## Au<sub>2</sub>InGaTe<sub>4</sub> [I-42m]
DFT (PBEsol) results
remark: without LO-TO splitting
maximum zone-center phonon frequency (no LO-TO splitting): 200 cm-1

## YAgCd [C2/m]
r2SCAN meta-GGA results
remark: doubtful: it relaxed to a cell whose proportions differ from the given one's by over 8%; without LO-TO splitting
maximum zone-center phonon frequency (no LO-TO splitting): 165 cm-1

## Zr<sub>5</sub>Ru<sub>4</sub>In [P4/mmm]
DFT (PBEsol) results
remark: without LO-TO splitting
maximum zone-center phonon frequency (no LO-TO splitting): 268 cm-1

## TaNbWMo [F-43m]
SevenNet-l3i5 (machine-learned potential) results
remark: without LO-TO splitting
maximum zone-center phonon frequency (no LO-TO splitting): 155 cm-1

## W4SiC [P4/mcc]
PET-MAD-S 1.6 (machine-learned potential) results
remark: without LO-TO splitting
maximum zone-center phonon frequency (no LO-TO splitting): 586 cm-1

## Sn3Si4C2Ge5 [R3m]
PET-OMAD-S (machine-learned potential) results
remark: without LO-TO splitting
maximum zone-center phonon frequency (no LO-TO splitting): 725 cm-1

## NaIrS2 [P-3m1]
r2SCAN+D3(BJ) results
remark: without LO-TO splitting
maximum zone-center phonon frequency (no LO-TO splitting): 352 cm-1

## HgZnSeTe [R3m]
DFT-LDA results
remark: without LO-TO splitting
maximum zone-center phonon frequency (no LO-TO splitting): 218 cm-1

## Sc6TeSe4 [C2/m]
MACE-MPA-0 (machine-learned potential) results
remark: without LO-TO splitting
maximum zone-center phonon frequency (no LO-TO splitting): 236 cm-1

## Cd<sub>3</sub>PbSe<sub>4</sub> [Pm-3m]
PET-MAD-S 1.6 (machine-learned potential) results
remark: without LO-TO splitting
maximum zone-center phonon frequency (no LO-TO splitting): 137 cm-1

## NbMo<sub>2</sub>Mn<sub>6</sub>Si<sub>3</sub> [C2/m]
SevenNet-l3i5 (machine-learned potential) results
remark: without LO-TO splitting
maximum zone-center phonon frequency (no LO-TO splitting): 368 cm-1

## Cd<sub>2</sub>Hg<sub>3</sub>ZnS<sub>6</sub> [Cm]
Stillinger-Weber (force field) results
remark: without LO-TO splitting
maximum zone-center phonon frequency (no LO-TO splitting): 418 cm-1